{"formula": "orthorhombic ZnHgCdTe3", "sg": "Imm2, orthorhombic", "xc": "MACE-MPA-0 (machine-learned potential)", "atomic volume [Å³ per atom]": 34.4}
{"formula": "orthorhombic Hf2CSi", "sg": "Pmn21, orthorhombic", "case": "Bi(Si) defect, 1 in every 8 substituted", "xc": "DFT (r2SCAN)", "DOS within ~0.4 eV of EF [states/eV per atom]": 0.423}
{"formula": "rock-salt SnSe", "case": "(110) surface plane, t_film = 4.2 Å", "xc": "DFT (PBEsol)", "surface formation energy [J m⁻²]": 0.24}
{"formula": "2H-SiC", "sg": "P63mc, hexagonal", "case": "(10-10) surface plane, 13.4 Å layer with hydrogen surface passivation", "observed": "bulk SiC (3C, F-43m): smallest direct gap 6.0 eV (298 K)", "xc": "HSE06@PBE", "calculated minimum direct energy gap [eV]": 3.990}